First-principles data

compound & symmetry & functional & ΔHf [eV per atom] \\
\hline
HfGaAuO₃ & #14 & r2SCAN+rVV10 & -2.50 \\
AlCdSiAs₃ & #122 & HSE & -0.31 \\
Mg₃BaO₄ & #39 & r²SCAN & -2.88 \\
AlCu₅O₃S & #164 & r2SCAN+rVV10 & -1.06 \\